Simulation summary

crystal  system  functional  remark  mean ICOHP of the intact back bonds to O before the modification (surface Zr bonded to 1 Cl of the added atoms) [eV]  mean ICOHP of the intact back bonds to O after the modification (surface Zr bonded to 1 Cl of the added atoms) [eV]
hydroxylated monoclinic ZrO2(001), with 7.5 bridging OH per nm², after replacing 5.6 OH per nm² by Cl  1.07 nm² cell  r²SCAN+rVV10  from a provisional projection  -4.03  -4.49